Calculated properties

Within r2SCAN+rVV10, Mo3 S8 W1 in P-6m2 is found to have an average atomic basin volume of tungsten from Bader analysis of 12.7 Å3, an average atomic basin volume of molybdenum from Bader analysis of 12.4 Å3 and an average atomic basin volume of sulfur from Bader analysis of 20.9 Å3.

Within DFT-r2SCAN, La4 Pd12 Sn1 in Im-3m is found to have an average atomic basin volume of lanthanum from Bader analysis of 19.6 Å3, an average atomic basin volume of palladium from Bader analysis of 19.3 Å3 and an average atomic basin volume of tin from Bader analysis of 19.3 Å3.

Co1 La2 Ru1 Si2 in P-4m2 was studied in DFT-r2SCAN, where its average atomic basin volume of lanthanum from Bader analysis equals 26.0 Å3, its average atomic basin volume of cobalt from Bader analysis equals 13.6 Å3, its average atomic basin volume of ruthenium from Bader analysis equals 18.8 Å3 and its average atomic basin volume of silicon from Bader analysis equals 20.0 Å3.

Within DFT-r2SCAN, MgAu4Zn3 in P4/mmm is found to have an average atomic basin volume of magnesium from Bader analysis of 5.4 Å3, an average atomic basin volume of gold from Bader analysis of 21.9 Å3 and an average atomic basin volume of zinc from Bader analysis of 11.7 Å3.

inverse perovskite LiSrH3 in Pm-3m was studied in DFT-r2SCAN, where its average atomic basin volume of lithium from Bader analysis equals 3.1 Å3, its average atomic basin volume of strontium from Bader analysis equals 18.3 Å3 and its average atomic basin volume of hydrogen from Bader analysis equals 11.1 Å3.

Br6 Na2 Rb1 U1 in R3 was studied in r2SCAN+U, where its average atomic basin volume of rubidium from Bader analysis equals 29.6 Å3, its average atomic basin volume of sodium from Bader analysis equals 10.0 Å3, its average atomic basin volume of uranium from Bader analysis equals 23.6 Å3 and its average atomic basin volume of bromine from Bader analysis equals 45.0 Å3.

Within DFT-r2SCAN, Cu4 Pd3 Ti2 in C2/m is found to have an average atomic basin volume of titanium from Bader analysis of 9.5 Å3, an average atomic basin volume of palladium from Bader analysis of 17.1 Å3 and an average atomic basin volume of copper from Bader analysis of 12.8 Å3.

LaGe3 in P63/mmc was studied in DFT-r2SCAN, where its average atomic basin volume of lanthanum from Bader analysis equals 22.4 Å3 and its average atomic basin volume of germanium from Bader analysis equals 21.9 Å3.

Within DFT-r2SCAN, Sc8CP3S3 in R-3m is found to have an average atomic basin volume of scandium from Bader analysis of 12.3 Å3, an average atomic basin volume of carbon from Bader analysis of 18.9 Å3, an average atomic basin volume of phosphorus from Bader analysis of 28.2 Å3 and an average atomic basin volume of sulfur from Bader analysis of 26.3 Å3.

B4 Sc1 in P4/mbm was studied in DFT-r2SCAN, where its average atomic basin volume of scandium from Bader analysis equals 10.8 Å3 and its average atomic basin volume of boron from Bader analysis equals 9.0 Å3.

Within DFT-r2SCAN, Al3 Au4 Cu2 in C2/c is found to have an average atomic basin volume of copper from Bader analysis of 13.0 Å3, an average atomic basin volume of gold from Bader analysis of 23.4 Å3 and an average atomic basin volume of aluminum from Bader analysis of 6.9 Å3.

Ba3CaNb2O9 in P-3m1 was studied in DFT-r2SCAN, where its average atomic basin volume of barium from Bader analysis equals 22.8 Å3, its average atomic basin volume of calcium from Bader analysis equals 10.7 Å3, its average atomic basin volume of niobium from Bader analysis equals 8.9 Å3 and its average atomic basin volume of oxygen from Bader analysis equals 13.8 Å3.